InHBr (space group C2/m), (010) surface, 13.1 Å film by TM (remark: doubtful: it includes the strain energy of another functional's geometry) → E_surf 0.14 J/m²
NaSrCuF6 (space group P312), neutral F vacancy, 27-atom cell, from the pure elements by r²SCAN+rVV10 → defect formation enthalpy ΔH_f 2.62 eV
LaScO2 (space group C2/m) by r2SCAN → mass density 4.588 g/cc, average nearest-neighbor distance 2.116 angstrom, average bond length from Sc to its 2 closest atoms 2.002 angstrom
tetragonal Cu3Ni4 (space group I4/mmm) by EAM (force field) (remark: without LO-TO splitting) → highest Γ-point phonon frequency 276 cm-1
orthorhombic MoO4Zr (space group Cmmm), (100) surface plane, slab thickness = 10.0 Å by PBEsol → mean density of states in a window of roughly ±0.2 eV centred on E_F 0.431 states/eV per atom, spin polarization P close to the Fermi level 85.36 %, maximum site-projected spin moment 1.294 μ_B
VAu (space group P21/m), (010) surface, 8.2 Å film by MACE-MPA-0 (machine-learned potential) (remark: doubtful) → E_surf 1.15 J/m²
orthorhombic Br2CdCl2Na2 (space group Cmmm) by PBEsol → bulk modulus B 18 GPa
Fr5HF4 (space group I4/m) by HSE06 → calculated electronic band gap 3.77 eV